DFT results

According to rev-vdW-DF2, Ta(CH3) adsorbed on Al-terminated Al3Ta(110) has a shortest bond from adsorbate Ta to surface Ta of 2.61 Å, a nearest-neighbour Ta_ads–Al_surf distance of 2.73 Å, a r(Ta–C) within the adsorbate of 2.16 Å and a maximum C–H bond distance in the adsorbate of 1.11 Å.